compound & symmetry & case & method & remark & electron band mass [m0] \\
\hline
Mg2SiO4 & Fd-3m & - & PBE+D3(BJ) & - & 0.37 \\
H12CuSnN2O6 & P-1 & (100)-plane biaxial strain: -3% & MS2 & - & 3.52 \\
lithium hafnium oxide Li6Hf2O7 & C2/c & - & PBE & - & 0.83 \\
M'-yttrium tantalate & - & P = 2.5 GPa & PBE & doubtful & 1.77 \\
SrIn2S4 (strontium indium sulfide) & Cccm & sheared by +1.5% between the [010] and [100] axes & PBE & - & 0.27 \\
KAuO2 & Cmcm & +1% uniaxial strain along [001] & PBE & doubtful: the k-points may have missed a band edge, or a crossing of bands & 1.22 \\
Mn2OS & R-3m & - & PBEsol & - & 0.32 \\
TiHfLaLiO6 & F-43m & P = 10 GPa & PBEsol & - & 0.56 \\